Calculated properties

| formula | system | functional | remark | result |
|---|---|---|---|---|
| RhF6* → RhF5* + F* on Rh(111) precovered with 7.9 CO/nm² | simulation cell of 1.01 nm² in the surface plane | harmonic transition-state theory on r²SCAN+rVV10//rev-vdW-DF2 | the same calculation in rev-vdW-DF2 missed its lab check on clean surfaces' barriers; the energy of spin polarization is rev-vdW-DF2's; the slab's lower magnetic state isn't used; may be too fast, as any rise to the separated fragments isn't counted | 200 °C forward rate constant, log10(k/s⁻¹) 6.2; 300 °C forward rate constant, log10(k/s⁻¹) 7.4; 400 °C forward rate constant, log10(k/s⁻¹) 8.3 |
| H2O2* → OOH* + H* on Ir(111) precovered with 2.9 PF3/nm² | simulation cell of 1.03 nm² in the surface plane | harmonic transition-state theory on RPBE//rev-vdW-DF2 | may be too fast, as any rise to the separated fragments isn't counted; a reactant or product has no intact minimum; further bonds break past the saddle | 200 °C forward rate constant, log10(k/s⁻¹) 6.1; 300 °C forward rate constant, log10(k/s⁻¹) 7.3; 400 °C forward rate constant, log10(k/s⁻¹) 8.1 |
| the reaction Ru(CH2CHCHCH2)(CO)3* + O* → Ru(CO)3* + CH2CHCHCH2O* on Ru(0001) precovered with 10.1 O per nm² | 1.59 nm² cell | harmonic transition-state theory on r²SCAN+rVV10//rev-vdW-DF2 | the same calculation in rev-vdW-DF2 missed its lab check on clean surfaces' barriers; a ligand is bound by another atom than usual; the barrier may be too low, as DFT didn't follow the whole path; a lower path may have been missed; only an estimate, as no saddle converged; may be too fast, as any rise to the separated fragments isn't counted | log10 of the forward rate constant in s⁻¹ at 200 °C, per site at unit coverages -11.5; log10 of the forward rate constant in s⁻¹ at 300 °C, per site at unit coverages -6.7; log10 of the forward rate constant in s⁻¹ at 400 °C, per site at unit coverages -3.4 |
| surface reaction Mo(NH3)I2(ads) → MoI2(ads) + NH3(ads) on Mo/N-terminated β-Mo2N(001) | - | harmonic transition-state theory on RPBE//rev-vdW-DF2 | the barrier may be far too high, as the path may not begin at the reactant's lowest pose | 200 °C forward rate constant, log10(k/s⁻¹) 6.7; 300 °C forward rate constant, log10(k/s⁻¹) 7.9; 400 °C forward rate constant, log10(k/s⁻¹) 8.7 |
| reaction MoH2Cp2* → MoH2(cyclo[CCHCHCHCH])(Cp)* + H* on Mo(321) precovered with 1.8 (Cp) per nm² | simulation cell of 1.67 nm² in the surface plane | harmonic transition-state theory on optB88-vdW//rev-vdW-DF2 | the same calculation in rev-vdW-DF2 missed its lab check on clean surfaces' barriers; an adsorbate's ring lies on the surface, and has nearly left its metal; an adsorbed state may be short-lived; it may split as it lands; may be too fast, as any rise to the separated fragments isn't counted | 200 °C forward rate constant, log10(k/s⁻¹) 5.7; 300 °C forward rate constant, log10(k/s⁻¹) 6.8; 400 °C forward rate constant, log10(k/s⁻¹) 7.6 |
| the reaction CH3N* → CH3* + N* on Mo/Si-terminated tetragonal MoSi2(110) | - | harmonic transition-state theory on rev-vdW-DF2 | this method missed its lab check on barriers | 200 °C forward rate constant, log10(k/s⁻¹) -2.8; 300 °C forward rate constant, log10(k/s⁻¹) -0.1; 400 °C forward rate constant, log10(k/s⁻¹) 1.8; lg(k_rev/s⁻¹) at 300 °C, site-normalised, unit coverages -0.1 |
| SiH3Cl* → SiH2Cl* + H* on Ni/Si-terminated NiSi(111) with 1.9 (Cp) per nm² already adsorbed | simulation cell of 1.54 nm² in the surface plane | harmonic transition-state theory on rev-vdW-DF2 | this method missed its lab check on clean surfaces' barriers; an adsorbed state may be short-lived; the surface itself rearranges | 200 °C forward rate constant, log10(k/s⁻¹) 9.9; 300 °C forward rate constant, log10(k/s⁻¹) 10.3; 400 °C forward rate constant, log10(k/s⁻¹) 10.6 |
| SiH2Cl2* → SiHCl2* + H* step on IrSi(011) with Si termination, axes b < a < c, and 8.9 Cl per nm² preadsorbed | simulation cell of 1.57 nm² in the surface plane | harmonic transition-state theory on rev-vdW-DF2 | this method missed its lab check on clean surfaces' barriers | 200 °C forward rate constant, log10(k/s⁻¹) 1.9; 300 °C forward rate constant, log10(k/s⁻¹) 3.5; 400 °C forward rate constant, log10(k/s⁻¹) 4.6; log10 of the unblocked reaction probability per gas-surface encounter at 300 °C (no blocking by the layer) -10.0 |
| elementary step CHC* → CH* + C* on NiAl(100) with Al termination | - | harmonic transition-state theory on RPBE//rev-vdW-DF2 | - | 200 °C forward rate constant, log10(k/s⁻¹) -2.5; 300 °C forward rate constant, log10(k/s⁻¹) 0.2; 400 °C forward rate constant, log10(k/s⁻¹) 2.1; lg(k_rev/s⁻¹) at 300 °C, site-normalised, unit coverages -7.4 |
| reaction AlH(Cp)* → Al(Cp)* + H* on Al/Ir-terminated IrAl(110) | - | harmonic transition-state theory on RPBE//rev-vdW-DF2 | an adsorbate's ring lies on the surface, and has nearly left its metal; DFT didn't follow the whole path | 200 °C forward rate constant, log10(k/s⁻¹) 5.9; 300 °C forward rate constant, log10(k/s⁻¹) 7.1; 400 °C forward rate constant, log10(k/s⁻¹) 8.0 |
| reaction ZrCp2Cl2* → Zr(cyclo[CCHCHCHCH])CpCl2* + H* on Si-terminated ZrSi2(021) (axes c < a < b) | - | harmonic transition-state theory on r²SCAN+rVV10//rev-vdW-DF2 | the same calculation in rev-vdW-DF2 missed its lab check on barriers; the barrier may be far too high, as the path may not begin at the reactant's lowest pose | 200 °C forward rate constant, log10(k/s⁻¹) 1.7; 300 °C forward rate constant, log10(k/s⁻¹) 3.6; 400 °C forward rate constant, log10(k/s⁻¹) 4.9; lg(k_rev/s⁻¹) at 300 °C, site-normalised, unit coverages -6.6; log10 γ at 300 °C, γ = reaction probability per gas-surface collision -5.4 |
| the reaction SiH4* → SiH3* + H* on Si-terminated tetragonal WSi2(112) precovered with 16.9 F per nm² | 1.24 nm² cell | harmonic transition-state theory on rev-vdW-DF2 | this method missed its lab check on clean surfaces' barriers; the surface itself rearranges; the layer has a lower arrangement that the search missed; the layer rearranges into a higher form than its reference, and a lower one may exist; may include a further rebuilding of the surface | 200 °C forward rate constant, log10(k/s⁻¹) -7.7; 300 °C forward rate constant, log10(k/s⁻¹) -4.5; 400 °C forward rate constant, log10(k/s⁻¹) -2.3 |
| dissociation of adsorbed SiCl4 into SiCl3* and Cl* on Si-terminated CoSi2(111) bearing 3.6 CO per nm² | simulation cell of 1.12 nm² in the surface plane | harmonic transition-state theory on RPBE//rev-vdW-DF2 | may be too fast, as any rise to the separated fragments isn't counted; the reactant is unbound in this method, so this means little | 200 °C forward rate constant, log10(k/s⁻¹) -5.1; 300 °C forward rate constant, log10(k/s⁻¹) -2.0; 400 °C forward rate constant, log10(k/s⁻¹) 0.1 |
| reaction Mo((CH3)3CN)2(N(CH3)2)2* → Mo((CH3)3CN)2(N(CH3)2)* + N(CH3)2* on Si-terminated Mo3Si(110) | - | harmonic transition-state theory on RPBE//rev-vdW-DF2 | the barrier may be far too high, as the path may not begin at the reactant's lowest pose; the reactant is unbound in this method, so this means little | 200 °C forward rate constant, log10(k/s⁻¹) 8.8; 300 °C forward rate constant, log10(k/s⁻¹) 9.6; 400 °C forward rate constant, log10(k/s⁻¹) 10.1 |
| elementary reaction Al(CH3)2Cl(ads) + ZrI4(ads) → Al(CH3)2ClI(ads) + ZrI3(ads) on the Al-terminated (110) surface of ZrAl3 (D0_23) | - | harmonic transition-state theory on r²SCAN+rVV10//rev-vdW-DF2 | the same calculation in rev-vdW-DF2 missed its lab check on barriers; only an estimate, as no saddle converged | log10 of the forward rate constant in s⁻¹ at 200 °C, per site at unit coverages 0.4; log10 of the forward rate constant in s⁻¹ at 300 °C, per site at unit coverages 2.7; log10 of the forward rate constant in s⁻¹ at 400 °C, per site at unit coverages 4.3; lg(k_rev/s⁻¹) at 300 °C, site-normalised, unit coverages 8.3 |
| the reaction Ta(NH3)(Cp)* → Ta(NH2)(Cp)* + H* on N-terminated ε-TaN(10-11) | - | harmonic transition-state theory on optB88-vdW//rev-vdW-DF2 | the same calculation in rev-vdW-DF2 missed its lab check on barriers; the barrier may be far too high, as the path may not begin at the reactant's lowest pose | 200 °C forward rate constant, log10(k/s⁻¹) 7.6; 300 °C forward rate constant, log10(k/s⁻¹) 8.8; 400 °C forward rate constant, log10(k/s⁻¹) 9.6; lg(k_rev/s⁻¹) at 300 °C, site-normalised, unit coverages -6.0 |
| the reaction Ru(Me-amd)2(CO)* → Ru(Me-amd)(CO)* + Me-amd* on Al/Ru-terminated RuAl(110) | Me-amd: N,N'-dimethylacetamidinate | harmonic transition-state theory on r²SCAN+rVV10//rev-vdW-DF2 | the same calculation in rev-vdW-DF2 missed its lab check on barriers; the slab's lower magnetic state isn't used | 200 °C forward rate constant, log10(k/s⁻¹) 6.8; 300 °C forward rate constant, log10(k/s⁻¹) 8.2; 400 °C forward rate constant, log10(k/s⁻¹) 9.1; lg(k_rev/s⁻¹) at 300 °C, site-normalised, unit coverages 5.1 |
| SiHOC(CF3)(CHC(CF3)(O))* → SiOC(CF3)(CHC(CF3)(O))* + H* on Cu(111) | - | harmonic transition-state theory on rev-vdW-DF2 | this method missed its lab check on barriers; a lower path, on which other bonds change too, may exist | 200 °C forward rate constant, log10(k/s⁻¹) 6.9; 300 °C forward rate constant, log10(k/s⁻¹) 8.1; 400 °C forward rate constant, log10(k/s⁻¹) 8.9; lg(k_rev/s⁻¹) at 300 °C, site-normalised, unit coverages 9.9 |
| the reaction TiCp(NH)Cl3* + H* → TiCp(NH)Cl2* + HCl* on N/Ti-terminated TiN(100) | - | harmonic transition-state theory on optB88-vdW//rev-vdW-DF2 | the same calculation in rev-vdW-DF2 missed its lab check on barriers; a reactant or product has no intact minimum | log10 of the forward rate constant in s⁻¹ at 200 °C, per site at unit coverages -6.6; log10 of the forward rate constant in s⁻¹ at 300 °C, per site at unit coverages -3.2; log10 of the forward rate constant in s⁻¹ at 400 °C, per site at unit coverages -0.7 |
| reaction RuCl2(CO)3* → RuCl2(CO)2* + CO* on Ru/Si-terminated CsCl-type RuSi(110) precovered with 5.1 Cl per nm² | simulation cell of 0.97 nm² in the surface plane | harmonic transition-state theory on RPBE//rev-vdW-DF2 | the surface itself rearranges; an adsorbed state may be short-lived; the saddle has no imaginary mode on a rigid slab; the layer rearranges into a higher form than its reference, and a lower one may exist; may be too fast, as any rise to the separated fragments isn't counted; the reactant is unbound in this method, so this means little | 200 °C forward rate constant, log10(k/s⁻¹) 5.9; 300 °C forward rate constant, log10(k/s⁻¹) 7.0; 400 °C forward rate constant, log10(k/s⁻¹) 7.8 |
| the reaction ScCl3* + H* → ScCl2* + HCl* on Sc/Si-terminated ScSi(010) (axes c < a < b) | - | harmonic transition-state theory on RPBE//rev-vdW-DF2 | freeing the products takes more than this barrier; the path's real top is probably higher; only an estimate, as no saddle converged; a reactant or product has no intact minimum | log10 of the forward rate constant in s⁻¹ at 200 °C, per site at unit coverages -17.3; log10 of the forward rate constant in s⁻¹ at 300 °C, per site at unit coverages -11.7; log10 of the forward rate constant in s⁻¹ at 400 °C, per site at unit coverages -7.7 |
| the reaction Hf(CH3)2(Cp)* → Hf(CH3)2* + (Cp)* on Hf/N-terminated HfN(100) | - | harmonic transition-state theory on r²SCAN+rVV10//rev-vdW-DF2 | the same calculation in rev-vdW-DF2 missed its lab check on barriers; a much lower path may exist; no saddle, and the path may rise further | 200 °C forward rate constant, log10(k/s⁻¹) -8.2; 300 °C forward rate constant, log10(k/s⁻¹) -4.4; 400 °C forward rate constant, log10(k/s⁻¹) -1.7; lg(k_rev/s⁻¹) at 300 °C, site-normalised, unit coverages -1.6 |
| the reaction CH3CH2CH2CH2* → CH3CH2CH2CH* + H* on Si/Ti-terminated C54-TiSi2(131) (axes a < b < c) | - | harmonic transition-state theory on optB88-vdW//rev-vdW-DF2 | the same calculation in rev-vdW-DF2 missed its lab check on barriers | 200 °C forward rate constant, log10(k/s⁻¹) 6.0; 300 °C forward rate constant, log10(k/s⁻¹) 7.3; 400 °C forward rate constant, log10(k/s⁻¹) 8.2; lg(k_rev/s⁻¹) at 300 °C, site-normalised, unit coverages 5.9 |
| decomposition of surface-bound CH3CH(CH3)O to surface-bound CH3C(CH3)O and hydrogen adatom on Pt(111) | - | harmonic transition-state theory on optB88-vdW//rev-vdW-DF2 | the same calculation in rev-vdW-DF2 missed its lab check on barriers | 200 °C forward rate constant, log10(k/s⁻¹) 12.3; 300 °C forward rate constant, log10(k/s⁻¹) 12.5; 400 °C forward rate constant, log10(k/s⁻¹) 12.6; lg(k_rev/s⁻¹) at 300 °C, site-normalised, unit coverages 5.8 |
| reaction SiH2Cl2* → SiH2Cl* + Cl* on Si-terminated PtSi(011) (axes b < a < c) precovered with 3.8 CH3 per nm² | simulation cell of 1.58 nm² in the surface plane | harmonic transition-state theory on r²SCAN+rVV10//rev-vdW-DF2 | the same calculation in rev-vdW-DF2 missed its lab check on clean surfaces' barriers | 200 °C forward rate constant, log10(k/s⁻¹) 7.8; 300 °C forward rate constant, log10(k/s⁻¹) 8.5; 400 °C forward rate constant, log10(k/s⁻¹) 9.0; lg(k_rev/s⁻¹) at 300 °C, site-normalised, unit coverages -5.4; log10 of the unblocked reaction probability per gas-surface encounter at 300 °C (no blocking by the layer) -3.5 |
| N(CH3)2* dissociation into CH3NCH2* and H* on Al-terminated Al3Ti(110) with 11.4 preadsorbed C atoms per nm² | simulation cell of 1.4 nm² in the surface plane | harmonic transition-state theory on optB88-vdW//rev-vdW-DF2 | the same calculation in rev-vdW-DF2 missed its lab check on clean surfaces' barriers; the surface itself rearranges; an adsorbed state may be short-lived; the barrier may be too high, as the path starts above the reactants' lowest state; may include a further rebuilding of the surface | 200 °C forward rate constant, log10(k/s⁻¹) 1.7; 300 °C forward rate constant, log10(k/s⁻¹) 3.8; 400 °C forward rate constant, log10(k/s⁻¹) 5.2 |
| reaction Co(iPr-amd)2* + H* → Co(iPr-amd)* + HiPr-amd* on Co(0001) | HiPr-amd: N,N'-diisopropylacetamidine, iPr-amd: N,N'-diisopropylacetamidinate | harmonic transition-state theory on optB88-vdW//rev-vdW-DF2 | the same calculation in rev-vdW-DF2 missed its lab check on barriers; a lower minimum lies just before the saddle; DFT didn't follow the whole path | log10 of the forward rate constant in s⁻¹ at 200 °C, per site at unit coverages 4.2; log10 of the forward rate constant in s⁻¹ at 300 °C, per site at unit coverages 6.0; log10 of the forward rate constant in s⁻¹ at 400 °C, per site at unit coverages 7.2 |
| SiFI3* → SiI3* + F* on the Si-terminated Mo5Si3(110) surface | - | harmonic transition-state theory on optB88-vdW//rev-vdW-DF2 | the same calculation in rev-vdW-DF2 missed its lab check on barriers; the path may rise further; only an estimate, as no saddle converged; further bonds break past the saddle | 200 °C forward rate constant, log10(k/s⁻¹) 12.0; 300 °C forward rate constant, log10(k/s⁻¹) 12.1; 400 °C forward rate constant, log10(k/s⁻¹) 12.1; lg(k_rev/s⁻¹) at 300 °C, site-normalised, unit coverages 3.0; log10 γ at 300 °C, γ = reaction probability per gas-surface collision 0.0 |
| the reaction HiPr-amd* → iPr-amd* + H* on Al/Cu-terminated θ-CuAl2(101) | HiPr-amd: N,N'-diisopropylacetamidine, iPr-amd: N,N'-diisopropylacetamidinate | harmonic transition-state theory on r²SCAN+rVV10//rev-vdW-DF2 | the same calculation in rev-vdW-DF2 missed its lab check on barriers | 200 °C forward rate constant, log10(k/s⁻¹) 4.5; 300 °C forward rate constant, log10(k/s⁻¹) 6.0; 400 °C forward rate constant, log10(k/s⁻¹) 7.0; lg(k_rev/s⁻¹) at 300 °C, site-normalised, unit coverages 0.7; log10 γ at 300 °C, γ = reaction probability per gas-surface collision 0.0 |
| reaction Ni(CH3N(CH3)CH2CHN(CH3)CH3)Cl2* → NiCl2* + CH3N(CH3)CH2CHN(CH3)CH3* on Ni-terminated δ-Ni2Si(100) (axes b < a < c) | - | harmonic transition-state theory on optB88-vdW//rev-vdW-DF2 | the same calculation in rev-vdW-DF2 missed its lab check on barriers | 200 °C forward rate constant, log10(k/s⁻¹) 12.4; 300 °C forward rate constant, log10(k/s⁻¹) 12.4; 400 °C forward rate constant, log10(k/s⁻¹) 12.5; lg(k_rev/s⁻¹) at 300 °C, site-normalised, unit coverages 9.2 |
| elementary step Al(CH3)3* → Al(CH3)2* + CH3* on RhAl(110) (Al/Rh termination) precovered with 11.9 F per nm² | simulation cell of 1.01 nm² in the surface plane | harmonic transition-state theory on r²SCAN+rVV10//rev-vdW-DF2 | the same calculation in rev-vdW-DF2 missed its lab check on clean surfaces' barriers; the surface itself rearranges; the layer rearranges into a lower form than its reference; an adsorbed state may be short-lived; it may split as it lands; the layer has a lower arrangement that the search missed; the saddle has no imaginary mode on a rigid slab; counts from the reactant's rearranged layer; may include a further rebuilding of the surface; may be too fast, as any rise to the separated fragments isn't counted | 200 °C forward rate constant, log10(k/s⁻¹) 11.0; 300 °C forward rate constant, log10(k/s⁻¹) 11.2; 400 °C forward rate constant, log10(k/s⁻¹) 11.4 |
| SiI2OCH(CH3)2* → SiIOCH(CH3)2* + I* on Si/Ti-terminated Ti5Si3(0001) | - | harmonic transition-state theory on rev-vdW-DF2 | this method missed its lab check on barriers; the program warned about an electronic state; the barrier may be far too high, as the path may not begin at the reactant's lowest pose | 200 °C forward rate constant, log10(k/s⁻¹) 6.4; 300 °C forward rate constant, log10(k/s⁻¹) 7.4; 400 °C forward rate constant, log10(k/s⁻¹) 8.2; lg(k_rev/s⁻¹) at 300 °C, site-normalised, unit coverages -4.7 |